Computed values

crystal  symmetry  theory  result
CsP2  P21/m, #11  r2SCAN+rVV10  signed spin polarisation of the current (majority +, minority −) 0.0 %; √⟨v_F²⟩ 4.85 10⁵ m/s; smallest unscreened plasma frequency for any polarisation direction 0.22 eV; ρλ figure of merit 74.5 10⁻¹⁶ Ω m²; (ρλ)_min (best transport axis) 25.9 10⁻¹⁶ Ω m²; Drude plasma energy (maximum over directions) 3.24 eV
LiHoIn2  Cmcm  r2SCAN meta-GGA  D_calc 7.33 g/cm3; E_hull (compound itself excluded from the hull) -7 meV/atom; DOS(EF) 0.34 per eV per atom
NaSbTe2  R-3m  optB86b-vdW  average volume per atom 31.4 Å³/atom
Cr2SeS  C2, #5  r2SCAN meta-GGA  electron DOS mass 0.83 mₑ; smallest principal value of the conduction-band effective mass tensor 0.25 mₑ; heaviest principal electron mass 1.34 mₑ; interband spacing to the next-higher band at the electron band edge 0.74 eV; valence-band DOS effective mass 2.86 mₑ; hole effective mass in the lightest direction 0.88 mₑ
TaV2Os  F-43m  anisotropic Eliashberg theory in PBEsol  superconducting critical temperature Tc (anisotropic Migdal–Eliashberg) 0.0 K
Ba2IrPdI  P-6m2, #187  r2SCAN+rVV10  heat of formation -0.92 eV per atom
HfTiN2  I41/amd, #141  r2SCAN meta-GGA  D_calc 9.91 g/cm3; E_coh 7.05 eV per atom; DOS(EF) 0.381 per eV per atom
aluminum thiophosphate  P222, #16  r2SCAN+D4  D_calc 2.02 g/cm3; E_hull (compound itself excluded from the hull) 19 meV/atom